Computed values

rev-vdW-DF2 run on WMo2Se6 (Cm), sheet, 1 layer finished: ΔHf = -0.6 eV atom⁻¹
DFT-r2SCAN run on Nb2IrPdSi2 (Pmc21), (010) surface, 14.6 Å film finished: workfunction = 4.5 eV
DFT-HSE06 run on Li4SrBi2 (R-3m, No. 166) finished: unit-cell edge length a = 4.794 Å, lattice parameter c = 25.70 Å, crystal density = 5.194 g/cm³, avg. NN distance rNN = 2.915 Å, shortest interatomic contact = 2.784 Å
r²SCAN+D3(BJ) run on Hf3IrAl3Si2 (P-62m), (10-10) surface, 22.7 Å film finished: workfunction = 3.6 eV
PET-OMat-S (machine-learned potential) run on Mn10B4GaGe (I422, No. 97) finished: cell volume per atom = 10 A^3/atom
HISS run on Mg2InSbN4 (Pmn21, No. 31), Na_Mg center, 1 in 16 finished: calculated E_gap (HOMO-LUMO) = 2.163 eV, net spin magnetization integrated over the cell = 1 μB, highest spin magnetic moment among all atomic sites = 0.732 μB
DFT (LDA) run on VCoNi2Si5 (100) (Imm2, No. 44), 3.8 Å film finished: calculated energy band gap = 0.0 eV
MACE-MPA-0 (machine-learned potential) run on Co6Cu (C2/m, No. 12) (remark: without LO-TO splitting) finished: maximum zone-center phonon frequency (no LO-TO splitting) = 253 1/cm
DFT-r2SCAN run on chalcopyrite magnesium silicon diphosphide, Ir_Si center, 1 in 10 finished: net spin magnetization integrated over the cell = 0.999 μB, highest spin magnetic moment among all atomic sites = 0.335 μB
DFT-r2SCAN run on TaWGe2Si2 (P4/mmm, No. 123), Ge_W (q = 0) center, 24-atom cell, from the pure elements finished: E_form = 4.6 eV
DFT-r2SCAN run on MgIn8 (001) (I4/mmm, No. 139), 9.8 Å film finished: workfunction = 4.0 eV
HISS run on Cs2OsO2Cl4 (I4/mmm), (100) surface, 14.4 Å film finished: ionization energy = 7.7 eV
evGW0@PBEsol run on ordered AgBTe0.5Se1.5 (P1, No. 1) finished: calculated energy band gap = 2.1 eV
DFT-HSE06 run on HgZn4Te5 (Imm2), (100) surface, 8.7 Å film finished: avg. NN distance rNN = 2.630 Å, slab thickness between the outermost nuclei = 7.160 Å, shortest interatomic contact = 2.601 Å
PBEsol+DMFT run on Fe5Co2Ni (I4/mmm, No. 139), Fe_Ni (q = 0) center, 32-atom cell finished: maximum PM-phase persistent d-shell moment = 2.213 μB, maximum instantaneous local moment of a d shell = 2.557 μB
SevenNet-l3i5 (machine-learned potential) run on IrNiSi4 (11-20) (R-3m, No. 166), 5.9 Å film finished: γ_surf = 1.2 J m⁻²
DFT-r2SCAN run on TiSi3O8 (Pmmm, No. 47), V_O (q = 0) center (site 2 of 4), 36-atom cell, from the pure elements finished: E_form = 6.5 eV
PET-OMat-S (machine-learned potential) run on InGa3Sc2N6 (R3, No. 146) finished: cell volume per atom = 13 A^3/atom
DFT-HSE06 run on Ti2VMo5N4 (Pmm2, No. 25), Ti_Mo (q = 0) center (site 1 of 5), 24-atom cell finished: density of states within about 0.4 eV of the Fermi energy = 0.383 states/eV per atom
DSH run on SrUSe2O8 (P-1, No. 2) finished: calculated maximum gap around the Fermi energy = 5.863 eV, calculated E_gap (HOMO-LUMO) = 5.863 eV
MACE-MPA-0 (machine-learned potential) run on BaSb2 (I41/amd, No. 141) finished: K0 = 42 GPa
DFT (LDA) run on TiIrO4 (I41md), (110) surface, 6.9 Å film finished: workfunction = 6.7 eV
DFT-r2SCAN run on LaCu2O4 (I41/a) finished: cell volume per atom = 12 A^3/atom
PET-OMAD-S (machine-learned potential) run on HfGe (Fm-3m, No. 225) finished: K0 = 121 GPa